B2 TiRu (Pm-3m) by rSCAN → density of states N(E) averaged over approximately EF ± 0.2 eV 0.241 states/eV per atom, Fermi-surface average of vF 6.918 10⁵ m/s
TiMoRu2 (P4/mmm), +1.6% biaxial strain in the (100) plane by AM05 (remark: doubtful: the average over energy may be far from the value at the Fermi level itself, and can even change the other way) → density of states N(E) averaged over approximately EF ± 0.2 eV 0.787 states/eV per atom
Zr2PbB (R-3m) by TASK → density of states N(E) averaged over approximately EF ± 0.2 eV 0.269 states/eV per atom, Fermi-surface average of vF 7.019 10⁵ m/s
CaMgGa4 (P6/mmm), on the lattice of SrMgGa4 by PBEsol → density of states N(E) averaged over approximately EF ± 0.2 eV 0.404 states/eV per atom
V5Cr4 (I4/mmm) by SCAN → density of states N(E) averaged over approximately EF ± 0.2 eV 0.939 states/eV per atom
AgIn2LaBi2 (P-3m1) by HSE06 → density of states N(E) averaged over approximately EF ± 0.2 eV 0.488 states/eV per atom
WSiC2 (P63mc) by SCAN → density of states N(E) averaged over approximately EF ± 0.2 eV 0.418 states/eV per atom
Nb8Cu (I4/mmm) by LDA → density of states N(E) averaged over approximately EF ± 0.2 eV 1.051 states/eV per atom
Co3Ni2AgIn2 (R3m), on the lattice of Pd3Ni2AgIn2 by r2SCAN+rVV10 → density of states N(E) averaged over approximately EF ± 0.2 eV 0.700 states/eV per atom, spin polarisation near the Fermi level -56.57 %, largest local magnetic moment (spin contribution) 1.921 μB
V2Rh3 (I4/mmm) by PBEsol → density of states N(E) averaged over approximately EF ± 0.2 eV 1.218 states/eV per atom
ZrNbO4 (R-3m), +1% uniaxial strain along [0001] by WC → density of states N(E) averaged over approximately EF ± 0.2 eV 1.045 states/eV per atom
TaNiCu2 (Pmmn) by PBEsol → density of states N(E) averaged over approximately EF ± 0.2 eV 0.551 states/eV per atom